Calculated properties

hexagonal Na2NbVS4 (P-6m2, #187) / LDA / computed band gap: 0.40 eV
triclinic MgAg2GeSe4 (P1, #1) / sX-LDA / computed band gap: 0.89 eV